slab model of the orthorhombic Pca21 HfO$_{2}$ (010) surface (free-standing, 6 cation layers), polar axis c, bare
functional: one-shot HSE06 on r2SCAN+rVV10 orbitals and geometries
remark: this method missed its lab check; the k-mesh can miss a band edge
ionisation energy (from the bulk band edge, mean of both faces): 8.61 eV

unsupported (111) nanosheet comprising 8 cationic layers of m-Hf$_{0.5}$Zr$_{0.5}$O$_{2}$ (P21/c), Hf and Zr in alternate planes, in-plane lattice relaxed, with areas as cut, bare
functional: one-shot HSE06 on r2SCAN+rVV10 orbitals and geometries
remark: not checked against measurements; the k-mesh can miss a band edge
ionisation energy (face with the higher vacuum level): 7.95 eV
ionisation energy (face with the lower vacuum level): 7.92 eV
electron affinity (face with the higher vacuum level): 2.58 eV
electron affinity (face with the lower vacuum level): 2.54 eV
calculated band gap (counting any surface states): 5.37 eV

a free-standing (100) film of 6 cation layers cut from monoclinic (P21/c) ZrO2, with 2 × (O replaced by 2 F) on each face per 28 Å² cell
functional: one-shot HSE06 on r2SCAN+rVV10 orbitals and geometries
remark: this method missed its lab check; the k-mesh can miss a band edge
ionisation energy (from the bulk band edge, mean of both faces): 8.48 eV